With r²SCAN, we obtain for NbV₂O₇ (No. 205) a compression modulus of 85 GPa. With r²SCAN, we obtain for Na₃OBr (No. 221) a compression modulus of 36 GPa. Measurements on it find a bulk modulus of 58.6 GPa (cubic). With r2SCAN+U, we obtain for CuZn₂V₂O₈ (No. 2) a compression modulus of 83 GPa. With r²SCAN, we obtain for Cu₂ZnSiTe₂Se₂ (No. 5) a compression modulus of 63 GPa. Calculations on Tm₄S₃ (No. 166) with r2SCAN+D4 yield a compression modulus of 91 GPa. With GGA-PBEsol, we obtain for tetragonal PbTiO₃ (No. 99) a compression modulus of 72 GPa. In the lab, PbTiO3 (P4mm) shows a bulk modulus of 82.4 GPa (tetragonal perovskite, powder, 298 K, Birch-Murnaghan fit, K0' fixed at 4, diamond-anvil X-ray diffraction). Calculations on BiMg₂O₂(PO₄) (No. 63) with r²SCAN yield a compression modulus of 97 GPa. Calculations on RaCu₂O₃ (No. 65) with r2SCAN+U yield a compression modulus of 93 GPa. With r2SCAN+rVV10, we obtain for BaCu2GeSe4 (P3121) a compression modulus of 54 GPa. With r2SCAN+rVV10, we obtain for BiScO₃ (No. 15) a compression modulus of 103 GPa. With r²SCAN, we obtain for GeSi₇ (No. 217) a compression modulus of 94 GPa. With r²SCAN, we obtain for CaPd₃O₄ (No. 223) a compression modulus of 184 GPa. Calculations on SmGa₃(BO₃)₄ (No. 155) with r²SCAN yield a compression modulus of 195 GPa. With r²SCAN, we obtain for La2Ni5Cu12 (R-3m) a compression modulus of 129 GPa. Calculations on GaSn₂Bi (No. 122) with r²SCAN yield a compression modulus of 42 GPa. With r²SCAN, we obtain for Ba₄TiNb₉O₁₈ (No. 123) a compression modulus of 194 GPa.